Computed values

Formula	System	Method	Lowest Hirshfeld spin population on one lone H on the central Ti	Highest Hirshfeld spin population on one lone H on the central Ti
gaseous Ti(MeCp)H3⁻	doublet, anion of: trihydrido(methylcyclopentadienyl)titanium	ωB97X-D3(BJ)	0.00	0.01